Simulation summary

Q: What does GGA-PBEsol give for Al3Ir2PdZr3 (P-62m, hexagonal)?
A: The heat of formation is -0.90 eV/atom.